Calculated properties

NbTi3Ge4Si4 (space group C2) | GGA-PBE | density of states within about 0.4 eV of the Fermi level 0.318 states/eV per atom
Mn3Cu3ZnAl5 (space group P4mm) | GGA-PBEsol | density of states within about 0.4 eV of the Fermi level 0.448 states/eV per atom | spin polarisation near the Fermi level -20.83 % | largest spin moment on one atom 2.298 μB
NbWTi2Se8 (space group P3m1), 6 GPa | GFN1-xTB (tight binding) | density of states within about 0.4 eV of the Fermi level 0.829 states/eV per atom
ordered W0.75Mo0.25Si2 (space group C2/m) | r²SCAN | density of states within about 0.4 eV of the Fermi level 0.096 states/eV per atom
VAsBr (space group Cmmm) | r²SCAN | density of states within about 0.4 eV of the Fermi level 0.475 states/eV per atom | spin polarisation near the Fermi level 10.04 % | largest spin moment on one atom 1.952 μB
WMo7N8 (space group P3m1) | WC | density of states within about 0.4 eV of the Fermi level 0.405 states/eV per atom
NbWMoC3 (space group P-6m2), P-6m2 configuration, 14% heteroatomic pairs | GGA-PBE | density of states within about 0.4 eV of the Fermi level 0.395 states/eV per atom | energy relative to the P3m1 order 2.837 meV/atom
TaNbSSe3 (space group P3m1) | PBE+D3(BJ) (remark: doubtful) | density of states within about 0.4 eV of the Fermi level 0.677 states/eV per atom
TiRuIr2O8 (space group Cmm2), uniaxial strain ε = -0.8% along [010] | SCAN | density of states within about 0.4 eV of the Fermi level 0.448 states/eV per atom
Hf5SnN6 (space group C2/m), (010) biaxial strain, ε = -2.4% | GGA-PBEsol | density of states within about 0.4 eV of the Fermi level 0.306 states/eV per atom | energy relative to the unstrained cell 18.23 meV/atom | mean in-plane stress, positive in tension -10.03 GPa
PdNi6Cu2Sn3 (space group P-3m1) | r²SCAN | density of states within about 0.4 eV of the Fermi level 0.542 states/eV per atom
Mo4AlSe8 (space group F-43m), initial space group F-43m | GGA-PBEsol (remark: doubtful) | density of states within about 0.4 eV of the Fermi level 0.379 states/eV per atom | spin polarisation near the Fermi level -22.49 %
Co2Pd3Si10 (space group I4/mmm), (001) biaxial strain, ε = +0.8% | r²SCAN | density of states within about 0.4 eV of the Fermi level 0.233 states/eV per atom | energy relative to the unstrained cell 0.456 meV/atom | mean in-plane stress, positive in tension 0.807 GPa
ScMnSi (space group P-62m), collinear AFM, moments changing sign from one (0001) plane to the next | GGA-PBEsol | density of states within about 0.4 eV of the Fermi level 0.789 states/eV per atom | largest spin moment on one atom 1.988 μB | energy relative to the ferromagnetic start 93.22 meV per Mn atom
ordered FeSn0.25Ge1.75 (space group Amm2), (100) biaxial strain, ε = +2% | GGA-PBEsol | density of states within about 0.4 eV of the Fermi level 0.535 states/eV per atom | spin polarisation near the Fermi level -23.46 % | largest spin moment on one atom 1.336 μB | energy relative to the unstrained cell 9.654 meV/atom | mean in-plane stress, positive in tension 5.415 GPa
ordered W0.75Mo0.25TiSi2 (space group Pm) | GGA-PBEsol | density of states within about 0.4 eV of the Fermi level 0.623 states/eV per atom